HSE06 gives ZnCo16Ge7O32 (space group Cm) an energy of formation of -1.58 eV/atom.
HSE06 gives orthorhombic Mo4O11 (space group Pnma) an energy of formation of -1.92 eV/atom. Experiment gives Mo4O11 (mP60, P21/c) a formation enthalpy of -2834 kJ/mol, or -1.9579 eV/atom (single crystal, 298.15 K, derived from peritectic phase equilibrium).
r2SCAN predicts that YbRe3O12 (space group P6_3/m) has an energy of formation of -2.06 eV/atom.
r2SCAN predicts that BaLaCuS3 (space group Pnma) has an energy of formation of -2.00 eV/atom.
r2SCAN predicts that Th3Pd2Ge4 (space group C2/m) has an energy of formation of -0.92 eV/atom.
r²SCAN+rVV10 gives Sr4Ta2O9 (space group P-3c1) an energy of formation of -3.28 eV/atom.
HSE06 predicts that YAg4Ir3(SO4)8 (space group C2/m) has an energy of formation of -1.25 eV/atom.
r²SCAN+rVV10 gives LaSb3Te6 (space group P21/m) an energy of formation of -0.55 eV/atom.